Computed values

HSE06 gives Ru substituting for Rh in Rh4GaAl3 (P4/mmm) (1 in 16) a density of states within about 0.4 eV of the Fermi level of 0.170 states/eV per atom. PBEsol gives La8As3Se5 (R-3m, no. 166) a density of states within about 0.4 eV of the Fermi level of 0.476 states/eV per atom. r2SCAN gives Ta at the Ti position in ordered Hf0.8Ti0.2C (I4/m, no. 87) (on 1 of 4 sublattice sites) a density of states within about 0.4 eV of the Fermi level of 0.129 states/eV per atom. MVS gives N substituting for S (site 1 of 2) in Y4SiSeS2 (P2/m) (25% N) a density of states within about 0.4 eV of the Fermi level of 0.283 states/eV per atom.